Calculated properties

The etch step (*Si)2(*SiH)SiH + HCl(g) → (*Si)2SiHCl + *SiH2 (HCl breaking the Si-Si dimer bond; biaxially strained by +2%) on H-terminated Si(100)-(2×1) (one H per dimer atom) (supercell cross-section 1.23 nm²) was studied in r2SCAN+rVV10, where its Si-Cl distance at the transition state (a bond that the reaction forms) equals 3.16 Å, its Si-H distance at the transition state (a bond that the reaction forms) equals 1.72 Å, its scissile Cl–H bond length in the transition structure equals 1.91 angstrom, its TS bond distance of the Si–Si bond cleaved in the reaction equals 2.92 angstrom and its lower-bound value of the transition structure's imaginary frequency equals 634 cm-1.